First-principles data

| crystal | space group | functional | low-frequency dielectric constant |
|---|---|---|---|
| ZrGe4SiN8 | R3m | PBEsol | 22.1 |